Calculated properties

An ordered alloy with Ir on 1 of 16 Ru sites in Ru in P63/mmc (neutral Ru15Ir cell of symmetry P-6m2) was studied in r²SCAN (remark: good to about 1 Å³), where its volume change per Ir atom (from the pure host) equals 0.6 Å³.